* Ba2Ag2Se3 (C2/m, monoclinic): r2SCAN+rVV10 K/G 2.26, longitudinal elastic wave velocity (v_l) 3.47 km/s, shear-wave speed c_s 1.83 km/s, average acoustic velocity 2.05 km/s, Debye temp. 201 K, lower limit of lattice thermal conductivity 0.43 W/(m·K)
* Mn4SnSb3 (P-6m2): r²SCAN heat of formation -0.18 eV per atom
* Zr4Co3Rh (R-3m, rhombohedral): r²SCAN interband imaginary permittivity ε″ at 3 eV 17, interband imaginary permittivity ε″ at 5 eV 13
* NiAl2S4 (P4_122, tetragonal): r²SCAN heat of formation -1.04 eV per atom
* NbGa2 (Pnma): r²SCAN V_zz at the Nb nucleus 1.24 ×10²¹ V/m², η of the EFG at Nb 0.46, modulus of the niobium nuclear quadrupole coupling e²Qq/h 9.61 MHz, max. NQR freq. (Nb) 1.57 MHz
* Sc6SiBi2 (P-62m): r²SCAN Fermi-level DOS including spin-orbit effects 0.77 per eV per atom
* RhSnS4 (C2/m, monoclinic): r2SCAN+rVV10 heat of formation -0.45 eV per atom
* YPt2Cu2 (I4/mmm): r²SCAN (remark: metallic, and in good metals electrons carry most of the heat) K/G 4.13, longitudinal elastic wave velocity (v_l) 3.99 km/s, shear-wave speed c_s 1.71 km/s, average acoustic velocity 1.93 km/s, Debye temp. 222 K, lower limit of lattice thermal conductivity 0.62 W/(m·K)
* HfZn16 (Cmcm, orthorhombic): r²SCAN average atomic basin volume of hafnium from Bader analysis 14.5 Å³, average atomic basin volume of zinc from Bader analysis 14.8 Å³
* cubic zirconium pyrophosphate (Pa-3, cubic): HSE calculated minimum vertical gap between the valence and conduction bands 6.57 eV, bandgap calculated with spin–orbit coupling (SOC) 6.49 eV
* HgPtO2 (R-3m, rhombohedral): r²SCAN Fermi-level DOS including spin-orbit effects 0.35 per eV per atom
* Mn3O2F4 (Pmn2_1, orthorhombic): r2SCAN+U average volume per atom 11.6 Å³ per atom